DFT results

isolated Ru adatom on Cu(100) whose top layer contains Pt at a fraction of 1/4 by transition-state theory on r²SCAN+rVV10 (remark: not checked against measurements; the adatom is metastable, as it's lower once it enters or rearranges the surface; a lower route may have been missed; the added element's arrangement is assumed; the prefactor is assumed, and may be tenfold off) => rate per path of exchange with a surface atom (25 °C) 0.0028 s⁻¹, rate per path of exchange with a surface atom (100 °C) 3.1 s⁻¹, rate per path of exchange with a surface atom (250 °C) 9000 s⁻¹, rate per path of exchange with a surface atom (400 °C) 760000 s⁻¹